First-principles data

crystal  symmetry  functional  volume per atom [A^3/atom]
orthorhombic Na2SiS3  Cmc2_1, orthorhombic  PET-MAD-S 1.6 (machine-learned potential)  23.8